Calculated properties

Compound	System	Functional	Remark	Average position of the lowest majority-spin V d state in the conduction band above E_VBM [eV]	Onset of the lowest majority-spin V d-derived states in the conduction band above the VBM [eV]	Upper edge of the lowest majority-spin V d band in the conduction band, above the VBM [eV]	Electron occupancy of the lowest spin-up (majority) V d level in the conduction band [%]	V character of the lowest majority spin V d-derived conduction-band level [%]
4H-SiC (P63mc) with V on 6.25% of the Si sites (3.0×10²¹ cm⁻³)	periodic array of neutral dopants, site beside 4 C (quasi-cubic), at the undoped r2SCAN lattice, no spin-orbit coupling	HSE06 on r²SCAN geometries	not checked against measurements	3.29	3.03	3.35	0.0	61